Simulation summary

Q: What does harmonic transition-state theory on optB88-vdW//rev-vdW-DF2 give for the dissociation of adsorbed Ru(OH) into adsorbed Ru and adsorbed OH on the mixed Al/Ru-terminated RuAl(110) surface (remark: the same calculation in rev-vdW-DF2 missed its lab check on barriers)?
A: The log10(k$_f$/s⁻¹) at 200 °C is 6.5, the log10(k$_f$/s⁻¹) at 300 °C is 7.4, the log10(k$_f$/s⁻¹) at 400 °C is 8.1 and the log10 of the reverse rate constant in s⁻¹ at 300 °C, per site at unit coverages is 8.6.

Task: estimate the DFT (PBEsol) result for the band of the wag of SiH2 bonded to C and Si (mixed with the Si-C stretch of CH3 bonded to Si; rock of CH3 bonded to Si; one mode per cell) at the reacting site after the step SiH3CH3(g) → SiH2CH3* + H* (at the two atoms of one dimer (bare Si and bare Si)) on clean Si$_{0.5}$Ge$_{0.5}$(001)-2×1 (in-plane cell area of 2.5 nm²) (remark: the product may have lower forms).
Answer: band position (harmonic approximation) 637 cm-1

Q: What does optB88-vdW//rev-vdW-DF2 give for the cleavage of CH$_3$N* into CH$_2$N* and H* on the Al/Cu-terminated (101) surface of θ-phase CuAl$_2$ (remark: not checked against measurements)?
A: The reaction energy relative to isolated adsorbed species, without coadsorbate interactions is 0.55 eV.

Task: estimate the PBEsol on HSE06 geometries result for B on Si's site next to N on O's site in HfSiO4 (space group I41/amd) (charge -1, spin 1/2, about Cs symmetry, nucleus: Si with 4 O at 1.62 to 1.63 Å, 4.12 Å from the atom with the most spin) (remark: the isotropic part lacks core polarization).
Answer: isotropic hyperfine constant a(²⁹Si) 1.09 MHz and b(²⁹Si) (A∥ = a + 2b) -0.19 MHz

Task: estimate the r2SCAN ΔSCF on r2SCAN+rVV10 geometries result for a surface Rh atom (bonded to H and 9 Rh, and to Cl of the adsorbate; 0.1 Å above the adsorbate-free surface's top heavy atom) beside the adsorbed product of the step SiH2Cl* → SiH2* + Cl* (earlier: SiH2Cl2 dissociates at its bond to Cl) on adsorbate-free Rh (111) facet (adsorbed at a surface density of 1.01 × 10¹⁴ per cm²) (remark: its lab check passed, but had no case like this; the product may have lower forms).
Answer: E$_B$(Rh 3d5/2) (E$_F$ = 0, calibrated to one experimental line) 306.87 eV, Rh 3d5/2 binding energy shift relative to the substrate peak -0.35 eV, initial-state contribution to the Rh 3d5/2 core-level shift relative to the substrate peak -0.39 eV and final-state contribution to the Rh 3d5/2 core-level shift relative to the substrate peak 0.04 eV

Q: What does r2SCAN+rVV10 give for a wurtzite Al$_{0.67}$Sc$_{0.33}$N(0001) capacitor with short-circuited W(110) electrodes (8 cation planes thick, ordered alloy with zigzag chains of the rarer cation, bcc W strained to fit the film, abrupt single-domain model, with 1 N added for each outermost cation at its top interface, polarized away from the top interface, at the interface that the polarization points toward) (remark: not checked against measurements; an electrode reconstructed)?
A: The N$_{contacts}$/A for N(film)–W(electrode) is 1.2 per nm², the minimum N(film)–W(electrode) interatomic distance d$_{min}$ is 2.55 Å, the average N(film)–W(electrode) contact distance is 2.55 Å, the N$_{contacts}$/A for Al(film)–W(electrode) is 19.3 per nm², the minimum Al(film)–W(electrode) interatomic distance d$_{min}$ is 2.74 Å and the average Al(film)–W(electrode) contact distance is 3.02 Å.

Task: estimate the r2SCAN + T-matrix and Boltzmann transport result for Na substituting for B in cubic BAs (q = -2, Na displaced from the lattice site on relaxation, similar to a vacancy–interstitial complex, without phonon–carrier scattering) (remark: this method missed its lab check on dopants that give free carriers; rough, as it's largely extrapolated to long waves).
Answer: κ$_{ph}$ (T = 300 K, n$_{def}$ = 1 × 10²¹ cm⁻³) 34.2 W m⁻¹ K⁻¹

Q: What does r2SCAN meta-GGA give for a complex of a Cd vacancy and an interstitial H atom in CdTe (charge -1, atom: Te with 1 H at 1.67 Å and 3 Cd at 2.91 Å, 1.7 Å from the defect)?
A: The ground-state Bader charge of Te is -0.13 e and the Te Bader charge variation ΔQ with respect to the perfect lattice is 0.47 e.